the gas-phase dissociative electron attachment e⁻ + NbF2Cl → NbF2 + Cl⁻
functional: ωB97M-V//ωB97X-D3(BJ)
remark: not checked against measurements
thermochemical reaction threshold ΔE(0 K): 0.84 eV

calcium and silicon co-doped GaN, rocksalt phase, at 4.17% and 4.17% of the cation sites, respectively, fully relaxed, single Ga44Ca2Si2N48 SQS
functional: GGA-PBEsol
remark: the same calculation in r2SCAN+rVV10 missed its lab check
energy above the wurtzite phase: 777.9 meV per formula unit

clean (-111)-oriented monoclinic HfO2 surface, surface O atom (bonded to 4 Hf; 2.2 Å below the surface's top heavy atom; one of 6 alike)
functional: HSE06 ΔSCF on r2SCAN+rVV10 geometries
remark: its lab check passed, but had no case like this
EB(O 1s) (E_vac = 0, calibrated to one experimental line): 535.37 eV
ΔEB(O 1s) relative to the substrate line: -0.11 eV

OH-covered Cu2O(100) (5.6 bridging OH per nm²), a model for native Cu oxide, reaction O-H* + HfCp2Cl2 → O-Hf(C5H5)Cl2* + CpH (HfCp2Cl2 = dichlorobis(cyclopentadienyl)hafnium), cell footprint 1.43 nm², gas pressure set to 10 Pa
functional: transition-state theory on r2SCAN+rVV10
remark: this method missed its lab check on sticking probabilities; with estimated vibrations
common logarithm of the net per-site reaction rate in s⁻¹ at 150 °C, competition from other reactions ignored: -2.5
common logarithm of the net per-site reaction rate in s⁻¹ at 250 °C, competition from other reactions ignored: -2.3
common logarithm of the net per-site reaction rate in s⁻¹ at 350 °C, competition from other reactions ignored: -2.2
common logarithm of the net per-site reaction rate in s⁻¹ at 450 °C, competition from other reactions ignored: -2.1

F⁻-induced Si–O bond scission in the SiO2 model cluster SiF3-OSi(OH)F2 in water, extra explicit waters: 3, etchant: 1 M, mechanism: associative
functional: LC-ωPBE-D3(BJ)/SMD//B3LYP-D4
remark: this method missed its lab check
ΔG‡(25 °C, largest rise from reactants or any earlier minimum): 44.6 kJ mol⁻¹
log10 of the reaction rate per bond in 1/s from the Eyring equation at 25 °C with 1 M etchant: 5.0

H-free amorphous silicon oxycarbide with 9 at.% C (Si42C10O64 model), reaction Si-C + NH3 → Si-NH2 + H-C of one molecule with one Si-C bond, for a single site chosen for its low-energy transition state, bond length 1.94 Å, the Si under attack bound to 3 O and 1 C and the departing C to 4 Si, Si–C–Si angles to the bond 106°, 110° and 114°
functional: r2SCAN+rVV10
remark: the glass is a bond-switching model
change in zero-point energy on forming the prereaction complex from the gas-phase molecule and the empty glass: 0.14 eV
change in zero-point energy from the isolated gas molecule and empty glass to the transition state: 0.06 eV
ZPE-corrected minus uncorrected reaction energy (both measured from the free gas and the empty glass): 0.11 eV

bare Mo(110) slab, reaction [C4H9S]* + MoOF4 → F* + [C4H9S]MoOF3* at a full inhibitor layer of butanethiol (bound by BuSH → C4H9S* + ½ H2; 5.9 per nm²), less one molecule per cell,, cell footprint 1.54 nm², gas pressure set to 10 Pa
functional: transition-state theory on r2SCAN+rVV10
remark: not checked against measurements; a structure isn't fully relaxed; from a constrained structure, not a true saddle; the adsorbed precursor is ionized, so this holds only at about one per cell; the top may be a constrained point on the way into the layer; with estimated vibrations
activation energy of the reaction from the adsorbed state, from the local Arrhenius slope at 400 °C: 0.14 eV
log10 of the attempt frequency for reaction from the adsorbed state in s⁻¹ at 400 °C: 12.2
log10 of the first-order rate constant for reaction of the adsorbed species, in s⁻¹, at 400 °C: 11.1

orthorhombic antipolar Hf0.5Zr0.5O2 (space group No. 61, Pbca) containing yttrium on 6.25% of its cation sites and charge-balancing oxygen vacancies on 1.56% of its O sites, epitaxially strained to the (001) plane of the polar phase at +3% biaxial strain, in its own lowest-energy orientation, single Hf15Zr15Y2O63 SQS
functional: r²SCAN
remark: not checked against measurements
minimum pseudocubic lattice parameter: 4.928 angstrom
intermediate pseudocubic lattice constant: 5.219 angstrom
longest pseudocubic lattice parameter: 5.436 angstrom

subsurface oxygen occupying an interstitial position in Nb(110), O: 1.6 at./nm², strongest-binding site ≤ 2.15 Å deep
functional: rev-vdW-DF2
vibrational wavenumber of O in the frozen host (lowest of its three modes): 325 cm-1
middle of the three vibrational frequencies of O (host atoms fixed): 344 cm-1
highest of the three vibrational frequencies of O (host atoms fixed): 572 cm-1

C in Fd-3m, interstitial Ga, in the lowest form on its migration path
functional: HSE
remark: a rival form or path lies close; the same calculation in r2SCAN missed its lab check
Ω_rel for q = +1 with EF at the valence-band maximum: 19.9 Å^3
relaxation volume in charge state +1 with the Fermi level at the conduction band minimum: 20.8 Å^3

(100)-(2×1) Si0.5Ge0.5 with one H on each dimer atom, etch step (*Ge)2(*SiH)GeH + HF(g) → (*Ge)(*SiH)GeHF + *GeH (HF breaking the Ge-Ge back bond), 1.22 nm^2 surface supercell
functional: RPBE//r2SCAN+rVV10
remark: r2SCAN+rVV10 missed its lab check on barriers; one random arrangement of the alloy
reaction barrier with respect to the adsorbed reactant: 1.63 eV
transition-state energy relative to the separated reactants: 1.68 eV
backward reaction barrier: 1.08 eV
overall activation barrier (maximum energy increase from any state to a subsequent one): 1.68 eV

Si(111), with one H on each top Si atom, etch step (*Si)Ge(OH)3 + HF(g) + H2O(g) → *SiH + GeF(OH)3(g) + H2O(g) (HF breaking the last Ge-Si back bond, with H2O as the proton's relay), 1.15 nm² cell
functional: ωB97M-V//r2SCAN+rVV10
remark: r2SCAN+rVV10 missed its lab check on barriers
reaction barrier with respect to the adsorbed reactant: 2.58 eV
transition-state energy relative to the separated reactants: 1.52 eV
backward barrier from the adsorbed product state: 2.29 eV

underdense amorphous InGaZnO4 of density 5.24 g/cm³, In atom (bonded to 6 O; 2.57 Å from the defect) at interstitial H (charge -1; as a hydroxyl; nearest metals In at 2.6 Å, In at 2.6 Å, Ga at 2.7 Å, Ga at 2.8 Å and In at 2.8 Å)
functional: HSE06 on r2SCAN geometries
remark: such values missed their lab check, which had only other elements; a learned potential made the glass; metals trap two of the electrons, and in HSE06 such forms are almost never as stable as charge +1; the sign means little, as η is near 1
¹¹⁵In quadrupolar coupling constant C_Q: -253 MHz

bare Cu(111) slab, reaction Hf(NO3)4 → HfN4O12* (with its ring open) at a full inhibitor layer of aniline (bound by aniline → C6H6N* + ½ H2; 5.4 per nm²), simulation cell cross-section 1.48 nm²
functional: optB88-vdW//r2SCAN+rVV10
remark: not checked against measurements; a surface atom is drawn up, over an unknown barrier; an unconfirmed saddle; its electronic state is in doubt
transition-state energy relative to the separated reactants: 0.61 eV
energy barrier with respect to the adsorbed state: 1.28 eV

Ta in Im-3m, [111] tensile test at a constant confining pressure of 8 GPa, other stresses relaxed, stress and strain measured from the hydrostatically compressed state
functional: RPBE
remark: not checked against measurements; in r2SCAN an instability sets in before the peak
ideal strength in tension (first peak of the true stress vs. strain curve): 31.6 GPa
engineering strain corresponding to the ideal tensile strength: 35 %

an isolated pair of neutral Li and B atoms, lowest electronic state found, spin-unrestricted
functional: scalar-relativistic r2SCAN
Nα − Nβ at R = 1.2 Å: 2
Nα − Nβ at R = 1.3 Å: 2
Nα − Nβ at R = 1.4 Å: 2
Nα − Nβ at R = 1.5 Å: 2
Nα − Nβ at R = 1.6 Å: 2
Nα − Nβ at R = 1.8 Å: 2

amorphous In-Ga-Zn-O (In:Ga:Zn = 1:1:4), O atom (neighbours Ga at 1.81 Å (which has 4 O), Zn at 1.86 Å (4 O), Zn at 2.03 Å (5 O)), defect-free, melt-quenched sample 1, broadened by 1 eV, energy scale aligned to the experimental peak of ZnO
functional: r2SCAN with half a core hole
remark: not checked against measurements; a learned potential made the glass
O K-edge σ_abs at peak 1 of 4: 1.22 Mb
absolute height of the 2nd of 4 peaks in the oxygen K-edge absorption spectrum: 0.97 Mb
O K-edge absorption cross section at the 3rd of 4 peaks: 0.53 Mb
O K-edge XAS peak cross-section (peak 4 of 4): 0.52 Mb

gas-phase reaction BCl2(NHiPr) → BCl2(NH2) + propene
functional: transition-state theory on PBE0-D3(BJ)
remark: not checked against measurements
log10 of the first-order rate coefficient at the high-pressure limit, in s⁻¹, at 200 °C: -21.5
log10 of the first-order rate coefficient at the high-pressure limit, in s⁻¹, at 300 °C: -15.3
log10 of the first-order rate coefficient at the high-pressure limit, in s⁻¹, at 400 °C: -10.9

amorphous SiC:H dielectric whose H atomic fraction is 42% (represented by Si40C44H60), reaction Si-CH3 + H2O → Si-OH + CH4 of one molecule with one Si-CH3 bond, single typical site: bond length 1.88 Å, Si under attack with 1 H and 3 C neighbors, departing C with 3 H and 1 Si neighbors at 109°, 111° and 115° to the bond
functional: r2SCAN+rVV10
remark: the glass is a bond-switching model
change in zero-point energy on forming the prereaction complex from the gas-phase molecule and the empty glass: 0.06 eV
change in zero-point energy from the isolated gas molecule and empty glass to the transition state: -0.04 eV
ZPE correction to the reaction energy (relative to the free gas and the empty glass, by-product removed to the gas phase): 0.01 eV

4H-SiC, Fe dopant on a Si site, lowest-energy configuration for each charge state
functional: r²SCAN
remark: not checked against measurements
Ω_rel for q = -1 with EF at the valence-band maximum: 4.3 Å^3
relaxation volume in charge state -1 with the Fermi level at the conduction band minimum: 4.0 Å^3
dE_f/dε_∥ ((001) biaxial strain, tension positive, charge state -1, EF = E_VBM): -79 meV/%
strain derivative of the defect formation energy under uniaxial tension along [100], charge state -1, Fermi level at the VBM: -32 meV/%

amorphous In-Ga-Zn oxide (In:Ga:Zn = 1:1:2), In atom (bonded to 5 O; 3.45 Å from the defect) at interstitial H (charge -1; as H on metal; nearest metals Ga at 1.6 Å, Zn at 1.9 Å, Zn at 2.3 Å, In at 3.0 Å and Zn at 3.2 Å)
functional: r²SCAN
remark: not checked against measurements; a learned potential made the glass; usually not the lowest form at this charge; includes a lasting rearrangement of the glass; without the cell's charged background, about 0.2 eV higher per unit of positive charge; with the core hole its sign may differ
initial-state In 1s core-level binding energy shift relative to the In average in the defect-free film: -0.14 eV
In 1s binding energy shift in the initial-state approximation, relative to the same atom without the defect: -0.26 eV

IrAl in Pm-3m, free-standing 0.64 nm thick (110) film, 3 atomic layers, with 7.9 H atoms/nm² adsorbed in an ordered layer on the top face, 300 K, current along [1-10]
functional: PBEsol + non-self-consistent spin-orbit coupling on rescaled r2SCAN geometries
remark: not checked against measurements
ballistic conductance per width G/W at -0.2 eV relative to the Fermi level: 5.06 G₀/nm
ballistic conductance per width G/W at -0.1 eV relative to the Fermi level: 4.70 G₀/nm
ballistic conductance per width G/W at +0.1 eV relative to the Fermi level: 3.63 G₀/nm
ballistic conductance per width G/W at +0.2 eV relative to the Fermi level: 3.39 G₀/nm

CF2/a-SiO2 (4.1 F nm⁻²), adsorbed as the whole molecule, 0.69 per square nanometre
functional: r2SCAN+rVV10
remark: one small patch, and a learned potential made the glass; the surface is metastable, as it has a lower form; at best metastable, as a reacted form is lower in r2SCAN+rVV10
sum of the net atomic Bader charges over the adsorbate: 0.01 e
E_vac(after adsorption) − E_vac(before adsorption): -0.07 eV

decomposition of adsorbed CH3C(C)NC to adsorbed CH3CC and adsorbed CN on the Ni(111) surface
functional: harmonic transition-state theory on r2SCAN+rVV10//rev-vdW-DF2
remark: the same calculation in rev-vdW-DF2 missed its lab check on barriers
log10 k_fwd (s⁻¹) at 200 °C: 4.2
log10 k_fwd (s⁻¹) at 300 °C: 5.8
log10 k_fwd (s⁻¹) at 400 °C: 6.9
300 °C reverse rate constant per site at unit coverages, log10(k/s⁻¹): 2.1